{"formula": "amorphous InGaZnO4 of low density (4.75 g/cm³)", "case": "Ga atom (bonded to 4 O; 2.59 Å from the defect) at interstitial H (charge -1; as a hydroxyl; nearest metals Zn at 2.4 Å, Zn at 2.4 Å, Zn at 2.5 Å, Zn at 2.5 Å and Ga at 2.6 Å)", "xc": "r²SCAN", "remark": "such values missed their lab check; a learned potential made the glass; it may ionize in a larger cell; metals trap two of the electrons, and in HSE06 such forms are almost never as stable as charge +1; the sign means little, as η is near 1", "quadrupole coupling C_Q of ⁷¹Ga [MHz]": -10.0, "field-gradient asymmetry η": 0.94}